Simulation summary

TaN in P-62m, ε-phase structure; DFT-r2SCAN; net Bader charge of Ta on the site with 3 N nearest neighbors 1.28 e; net Bader charge of Ta on the site with 6 N nearest neighbors 1.89 e; net Bader charge of N on the site with 5 Ta nearest neighbors -1.69 e
NbC in #225, Ta on the Nb site; DFT-r2SCAN; Bader charge on Ta 2.04 e; Ta site moment, m(Ta) 0 μ_B; defect relaxation volume -0.3 Å^3; nearest Ta–C separation 2.21 Å
interstitial Ta solute atom in hydrogen-containing amorphous silicon nitride (SiN:H, 20% H), q = +1, average of the lowest-energy sites of the cells; DFT-r2SCAN (remark: the glass is a bond-switching model); Bader charge of Ta 2.44 e; total spin moment M_tot 0.0 μ_B
amorphous HfO2 between TaN(001) electrodes with 4.8 more O per nm², Ta atom (bonded to 1 O at 2.08 Å, 5 N at 2.23 to 2.39 Å and 1 Ta at 2.75 Å; 2.9 Å from the defect's centre; in the electrode's outer plane) at H on O's site (1.9 Å into the amorphous HfO2 from the electrode's outer plane) in a stack; DFT-r2SCAN (remark: one small model of the interface; the stack has a lower, rebuilt form; includes a wider rearrangement of the stack; atoms move off their sites); net atomic charge of Ta from Bader analysis of the ground state 1.82 e